Computed values

compound & symmetry & functional & ΔH$_{f}$ [eV/atom] \\
\hline
CuIrSc & Cmcm, no. 63 & DFT-PBEsol & -0.5 \\